Computed values

Task: estimate the DFT-r2SCAN result for trigonal CoIr2 (space group P-3m1).
Answer: nearest neighbours (Co–Ir) 2.58 Å

Task: estimate the DFT-HSE06 result for Na3ScSb2Se6 (space group C2/m).
Answer: calculated band gap 1.7 eV

Task: estimate the DFT-r2SCAN result for orthorhombic GdRhPt (space group Imma).
Answer: interband ε2 (3 eV) 15 and interband ε2 (5 eV) 7.2

Task: estimate the DFT-r2SCAN result for hexagonal NbMnB4 (space group P6/mmm).
Answer: states at the Fermi level per eV per atom of its element (Nb 4d) 0.59, states at the Fermi level per eV per atom of its element (Mn 3d) 0.62 and states at the Fermi level per eV per atom of its element (B 2p) 0.094

Q: What does DFT-r2SCAN give for orthorhombic Ca3Al2As4 (space group Pnnm)?
A: The energy above hull is 0.0 meV/atom, the cohesive energy is 3.92 eV/atom and the density is 3.63 g/cm³.
In the lab, Ca3Al2As4 (C2/c) shows a density of 3.71 g/cm³ (X-ray density, X-ray diffraction).

Task: estimate the r2SCAN+rVV10 result for La4GaSe3 (space group Pm-3m).
Answer: colour CIELAB (L*) 65, colour CIELAB (a*) 2, colour CIELAB (b*) 10 and colour CIELAB (C*) 10

Task: estimate the r2SCAN+rVV10 shifted to the HSE06 gap result for tetragonal Tl2ZnGeTe4 (space group I-42m).
Answer: refractive index at 589 nm (across c) 3.94 and refractive index at 589 nm (along c) 4.96

Q: What does DFT-r2SCAN give for CaRh2P2 (space group P-3m1)?
A: The volume is 18 Å³ per atom.

Task: estimate the DFT-r2SCAN result for hexagonal SrIr6SiSb3 (space group P-6m2).
Answer: volume 18 Å³ per atom

Q: What does DFT-r2SCAN give for tetragonal titanium monosulfide (space group I41md)?
A: The plasma frequency is 0.78 eV, the rms Fermi velocity is 2.88 ×10⁵ m/s, the resistivity times mean free path is 255 ×10⁻¹⁶ Ω m², the lowest plasma frequency is 0.44 eV, the highest plasma frequency is 0.90 eV and the resistivity times mean free path along best axis is 196 ×10⁻¹⁶ Ω m².

Q: What does DFT-r2SCAN give for cubic Rb2TlCuF6 (space group Fm-3m)?
A: The magnetic moment is 0.0 μB per atom.

Q: What does DFT-r2SCAN give for cubic Ca5Pd6Ge6 (space group Im-3m) (remark: metallic, and in good metals electrons carry most of the heat)?
A: The electronic thermal conductivity by Wiedemann Franz at 300 K is 37 W/(m K), the bulk over shear modulus is 1.77, the longitudinal sound speed is 4.73 km/s, the transverse sound speed is 2.68 km/s, the mean sound speed is 2.98 km/s, the Debye temperature is 328 K and the minimum lattice thermal conductivity is 0.77 W/(m K).